First-principles data

a photovoltaic cell's simulation (drift-diffusion, with HSE06's gap and AMSET on r2SCAN's bands) gives InLiSe2 (Pmc21) a power conversion efficiency under 450 nm laser illumination of 54.4 %, a FF (laser, λ = 450 nm) of 86 %, a J_sc/P_in (450 nm laser) of 355 mA/W and a V_oc under 450 nm laser irradiation of 1.78 V.
a photovoltaic cell's simulation (drift-diffusion, with HSE06's gap and AMSET on r2SCAN's bands) predicts that ZnMgCa2As2Cl2 (R3m) has a power conversion efficiency under 450 nm laser illumination of 51.0 %, a FF (laser, λ = 450 nm) of 87 %, a J_sc/P_in (450 nm laser) of 358 mA/W and a V_oc under 450 nm laser irradiation of 1.64 V.